Crystal	Symmetry	Case	Method	Remark	Result
wurtzite ZnO	P63mc	Ir on Zn's site, charge +1, spin 1, about Cs symmetry, nucleus: O with 3 Zn at 1.96 to 2.04 Å and 1 Ir at 2.01 Å, 2.01 Å from the atom with the most spin, mean of 2 alike	r²SCAN on HSE06 geometries	in a test radical the isotropic part was over 25% off the all-electron value	¹⁷O A_iso -23.9 MHz; ¹⁷O anisotropic hfi parameter (A∥ − a)/2 6.04 MHz
monoclinic ZrO2	-	Ge incorporated on the Zr sublattice paired with the O self-interstitial, charge +1, spin 1/2, about C1 symmetry, nucleus: O with 4 Zr at 2.14 to 2.28 Å, 2.79 Å from the atom with the most spin	DD-PBE0 on HSE06 geometries	-	¹⁷O A_iso -4.30 MHz; ¹⁷O anisotropic hfi parameter (A∥ − a)/2 -3.01 MHz; e²qQ/h for ¹⁷O -0.76 MHz; integrated spin magnetization in the atom's Voronoi volume 0.016 electrons
cubic Y2O3	Ia-3	Ca on Y's site next to Ge on Y's site, charge +1, spin 1/2, on the Y site with 6 O at a mean 2.28 Å and the Y site with 6 O at a mean 2.28 Å, about C1 symmetry, nucleus: O with 4 Y at 2.20 to 2.36 Å, 2.75 Å from the atom with the most spin	DD-PBE0 on HSE06 geometries	-	¹⁷O A_iso -13.3 MHz; ¹⁷O anisotropic hfi parameter (A∥ − a)/2 -10.2 MHz; e²qQ/h for ¹⁷O 0.91 MHz; integrated spin magnetization in the atom's Voronoi volume 0.056 electrons
HfZrO4	Pc, no. 7	Sc incorporated on the Hf sublattice paired with Ta incorporated on the Hf sublattice, polar orthorhombic phase, Hf and Zr in alternate (001) planes, charge -1, spin 1/2, about C1 symmetry, nucleus: O with 1 Ta at 2.05 Å, 1 Zr at 2.13 Å and 1 Hf at 2.15 Å, 2.05 Å from the atom with the most spin	DD-PBE0 on HSE06 geometries	-	¹⁷O A_iso 3.93 MHz; ¹⁷O anisotropic hfi parameter (A∥ − a)/2 -3.41 MHz; e²qQ/h for ¹⁷O 2.57 MHz; integrated spin magnetization in the atom's Voronoi volume 0.040 electrons
ferroelectric orthorhombic HfO2	-	F incorporated on the O sublattice paired with Mg incorporated on the Hf sublattice, charge 0, spin 1/2, on the O site with 3 Hf at a mean 2.10 Å, about C1 symmetry, nucleus: O with 2 Hf at 2.00 to 2.09 Å and 1 Mg at 2.16 Å, 2.62 Å from the atom with the most spin	PBEsol on HSE06 geometries	this charge is never the stable one; the electron may be partly the host's own	¹⁷O A_iso -8.83 MHz; ¹⁷O anisotropic hfi parameter (A∥ − a)/2 -18.0 MHz; e²qQ/h for ¹⁷O -1.27 MHz; integrated spin magnetization in the atom's Voronoi volume 0.116 electrons
α-Al2O3	-	N incorporated on the O sublattice paired with Si incorporated on the Al sublattice, charge -1, spin 1/2, about C1 symmetry, nucleus: O with 3 Al at 1.77 to 1.89 Å, 2.49 Å from the atom with the most spin	r²SCAN on HSE06 geometries	this charge is never the stable one; in a test radical the isotropic part was over 25% off the all-electron value	¹⁷O A_iso -107 MHz; ¹⁷O anisotropic hfi parameter (A∥ − a)/2 -12.7 MHz
zircon-type HfSiO4	-	Al incorporated on the Si sublattice paired with La incorporated on the Hf sublattice, charge -1, spin 1/2, about C1 symmetry, nucleus: O with 1 Si at 1.64 Å and 2 Hf at 2.14 to 2.28 Å, 2.37 Å from the atom with the most spin	HSE	-	¹⁷O A_iso -33.2 MHz; ¹⁷O anisotropic hfi parameter (A∥ − a)/2 -26.4 MHz; e²qQ/h for ¹⁷O 2.45 MHz; electric field gradient asymmetry parameter 0.56; integrated spin magnetization in the atom's Voronoi volume 0.151 electrons; N_s↑ − N_s↓ in the atom's PAW sphere 0.005 electrons
α-quartz GeO2	-	S incorporated on the O sublattice, charge +1, spin 1/2, about C1 symmetry, nucleus: O with 2 Ge at 1.74 to 1.75 Å, 2.98 Å from the atom with the most spin	r²SCAN on HSE06 geometries	a lower, rearranged state exists; in a test radical the isotropic part was over 25% off the all-electron value	¹⁷O A_iso -11.7 MHz; ¹⁷O anisotropic hfi parameter (A∥ − a)/2 -6.29 MHz
beta-Ga2O3	C2/m	Al on Ga's site next to Fe on Ga's site, charge +1, spin 2, on the Ga site with 6 O at a mean 2.00 Å and the Ga site with 6 O at a mean 2.00 Å, about C1 symmetry, nucleus: O with 1 Fe at 1.89 Å and 3 Ga at 1.91 to 2.18 Å, 1.89 Å from the atom with the most spin	PBEsol on HSE06 geometries	the ground state is unsure	¹⁷O A_iso -3.44 MHz; ¹⁷O anisotropic hfi parameter (A∥ − a)/2 2.02 MHz; e²qQ/h for ¹⁷O -3.41 MHz; integrated spin magnetization in the atom's Voronoi volume 0.011 electrons
tetragonal SrTiO3	-	Tc incorporated on the Ti sublattice, charge 0, spin 3/2, about C1 symmetry, nucleus: O with 1 Tc at 1.97 Å, 1 Ti at 1.99 Å and 3 Sr at 2.65 to 2.77 Å, 1.97 Å from the atom with the most spin	r²SCAN on HSE06 geometries	some of the distortion may be the host's own; in a test radical the isotropic part was over 25% off the all-electron value	¹⁷O A_iso -3.71 MHz; ¹⁷O anisotropic hfi parameter (A∥ − a)/2 2.81 MHz
bixbyite In2O3	Ia-3, no. 206	Mg incorporated on the In sublattice paired with the F interstitial, charge -1, spin 1/2, on the In site with 6 O at a mean 2.18 Å, about C1 symmetry, nucleus: O with 3 In at 2.12 to 2.18 Å and 1 Mg at 2.19 Å, 2.61 Å from the atom with the most spin	HSE	a lower, rearranged state exists	¹⁷O A_iso -18.0 MHz; ¹⁷O anisotropic hfi parameter (A∥ − a)/2 -11.5 MHz; e²qQ/h for ¹⁷O 1.75 MHz; electric field gradient asymmetry parameter 0.71; integrated spin magnetization in the atom's Voronoi volume 0.065 electrons; N_s↑ − N_s↓ in the atom's PAW sphere 0.003 electrons
anatase TiO2	I4_1/amd, no. 141	Al incorporated on the Ti sublattice paired with F incorporated on the O sublattice, charge +1, spin 1/2, about C1 symmetry, nucleus: O with 3 Ti at 1.91 to 2.00 Å, 2.71 Å from the atom with the most spin	r²SCAN on HSE06 geometries	a lower, rearranged state exists; in a test radical the isotropic part was over 25% off the all-electron value	¹⁷O A_iso -11.5 MHz; ¹⁷O anisotropic hfi parameter (A∥ − a)/2 -8.79 MHz